{"formula": "oxidative attack of H₂O₂ on the Ge–Si bond of the GeH(OH)₂–SiH₃ cluster model of SiGe in water", "case": "3 further explicit waters, etchant at 1 mol/L, multistep oxidation", "xc": "r2SCAN-D4/SMD//B3LYP-D4", "remark": "this method missed its lab check; ωB97M-V's barriers for Ge and SiGe are far above those from measured etch rates", "log10 of the per-bond transition state theory rate in s⁻¹ at 25 °C in 1 M etchant": 1.4}
{"formula": "amorphous indium gallium zinc oxide with an atomic ratio of In:Ga:Zn = 3:2:1", "case": "O atom (bonded to 1 In and 2 Ga; 2.75 Å from the defect) at an O vacancy holding one H (charge +1; as H on metal; the missing O was bonded to 2 In and 2 Ga; nearest metals Ga at 1.8 Å, Ga at 2.1 Å, In at 2.5 Å, In at 2.6 Å and In at 3.6 Å)", "xc": "r2SCAN", "remark": "not checked against measurements; a learned potential made the glass; without the cell's charged background, about 0.2 eV higher per unit of positive charge; with the core hole its sign may differ", "initial-state O 1s core-level binding energy shift relative to the O average in the defect-free film [eV]": 0.27, "O 1s binding energy shift without final-state effects, relative to the same atom in the absence of the defect [eV]": 0.12}
{"formula": "gas-phase dissociative electron attachment e⁻ + WO2(OtBu)2 → WO(OtBu)2⁻ + O", "xc": "PBE0-D3(BJ)//ωB97X-D3(BJ)", "remark": "not checked against measurements", "thermochemical threshold at 0 K [eV]": 6.49}
{"formula": "MgZn₃Se₄", "sg": "P4̄3m, no. 215", "case": "Co-for-Mg substitution, an ordered alloy", "xc": "HSE06", "remark": "this method missed its lab check", "only stable charge state [e]": 0.00}
{"formula": "the aqueous reaction SiF3(SiH2PH2) + H2O2 → SiF3(OSiH2PH2) + H2O", "case": "undissociated molecules at 1 mol/L in pure water, no explicit solvent", "xc": "DLPNO-CCSD(T)/CBS//B3LYP-D4 plus ωB97M-V/SMD solvation", "remark": "checked against only a few measurements", "Δ_rG(25 °C) [kJ mol⁻¹]": -549.3}
{"formula": "Ti₂CN", "sg": "I4₁/amd, no. 141", "case": "Cl at a vacancy trap on the C sublattice, Cl next to 6 Ti and 5 N and 7 C, one N atom moved from its own site to a site of C", "xc": "PBEsol on rescaled r2SCAN geometries", "remark": "not checked against measurements; the lowest interstitial has a host atom off its site, which may take a high barrier to reach; in the undisturbed crystal it would dissolve less, bind to vacancies much more strongly and perhaps move faster; the small cell strains the interstitial, raising its energy; the lone vacancy reconstructs, with one N atom moved from its own site to a site of C", "interstitial Cl–vacancy binding energy without zero-point correction (positive = attractive) [eV]": 5.41, "Cl–vacancy binding energy (relative to interstitial Cl, positive for attraction, with r2SCAN ZPE correction) [eV]": 5.41}
{"formula": "Sb diffusion in bulk Rh", "xc": "r2SCAN", "remark": "this method missed its lab check", "energy of substitutional Sb relative to the lowest-energy Sb configuration there [eV]": 0.00, "E(Sb_Rh + V_Rh pair) − E(most stable Sb state there) [eV]": 1.39}
{"formula": "bare Ir(111) surface", "case": "ordered monolayer of the phosphonic acid C11H25O3P (R-PO(OH)2 → RPO3H* + ½ H2, R = undecyl), 5.24 molecules per nm², 1 per cell", "xc": "rev-vdW-DF2", "remark": "this kind of calculation missed its lab check; such tilts were far too large", "angle between the chain axis and the surface normal [deg]": 28}
{"formula": "silanol-terminated SiO₂ (α-cristobalite, (101) face) with 4.9 single ≡Si–OH sites per nm²", "case": "C atom (in C9H17N2O3Zr; bonded to H, 2 C and Zr; one of 5 alike) of the adsorbed product of the step O-Zr(C5H5)(NMe2)2* + O3 → O-Zr(C5H5)(NMe2)(NMeCH2-OOOH)* (earlier: ZrCp(NMe2)3 binds at O-H and loses NMe2 as HNMe2), coverage 0.61 per nm²", "xc": "r2SCAN ΔSCF on r2SCAN+rVV10 geometries", "remark": "not checked against measurements; the product may have lower forms", "core-level shift of C 1s relative to C bonded to H, 2 C and Zr in gaseous ZrCp(NMe2)3 [eV]": 0.35, "initial-state part of the C 1s shift (relative to C bonded to H, 2 C and Zr in gaseous ZrCp(NMe2)3) [eV]": 0.86}
{"formula": "Si(NH₂)₂-NH Si-N bond of the silicon nitride model ring Si(NH₂)₂NH(SiH₂NH)₃ broken by HF with H₃O⁺ in water", "case": "3 further explicit waters, etchant at 1 mol/L, its parts already together, associative path", "xc": "ωB97M-V/C-PCM//B3LYP-D4", "remark": "this method missed its lab check; the change with temperature is unreliable; another path, with a much lower barrier, may be taken instead; ωB97M-V's Si-N barriers are far below those from measured etch rates", "log10 of the per-bond transition state theory rate in s⁻¹ at 80 °C with 1 M preformed etchant complex": 6.5}
{"formula": "gas-phase addition of HI to VOCl₃ to form V(OH)Cl₃I", "xc": "transition-state theory with Eckart tunneling on PW6B95-D3(BJ)//ωB97X-D3(BJ)", "remark": "not checked against measurements; may be far slower at low pressure", "log10(k_∞/cm³ molecule⁻¹ s⁻¹) at 100 °C": -26.3, "log10(k_∞/cm³ molecule⁻¹ s⁻¹) at 200 °C": -23.6, "log10(k_∞/cm³ molecule⁻¹ s⁻¹) at 300 °C": -21.8, "log10(k_∞/cm³ molecule⁻¹ s⁻¹) at 400 °C": -20.5}
{"formula": "wurtzite Al₀.₆₇Sc₀.₃₃N(0001) capacitor with short-circuited Mo(110) electrodes", "case": "8 cation planes thick, ordered alloy with zigzag chains of the rarer cation, bcc Mo strained to fit the film, single domain, with Y in place of all the outermost cations at its top interface, polarized away from the top interface", "xc": "PBEsol on r2SCAN+rVV10 geometries", "remark": "not checked against measurements; carriers spilled into the film in r2SCAN+rVV10, so barriers and fields reflect a pinned band edge, not the interface", "n-type Schottky barrier shift at the top interface with respect to the stoichiometric case [eV]": -1.27}